According to PBEsol+DMFT, TaNi (Pmma) has a largest lasting magnetic moment of any d shell in the paramagnetic regime of 0.080 Bohr magnetons, a max. instantaneous d moment of 1.061 Bohr magnetons and a quasiparticle mass enhancement 1/Z of 1.155.

According to PBEsol+DMFT, monoclinic MnRuAs$_2$P$_2$ (P2, monoclinic) (m/n superlattice, m = 2, n = 2) has a largest lasting magnetic moment of any d shell in the paramagnetic regime of 2.240 Bohr magnetons and a max. instantaneous d moment of 2.708 Bohr magnetons.